Calculated properties

Task: estimate the scalar-relativistic ωB97M-V result for an isolated neutral N–Sb atom pair (lowest electronic state found, classical scattering by the repulsive part of the potential, by centre-of-mass energy) (remark: not checked against measurements).
Answer: σm at 100 eV 3.05 Å², σm at 300 eV 1.75 Å², σm at 1000 eV 0.846 Å² and σm at 3000 eV 0.375 Å²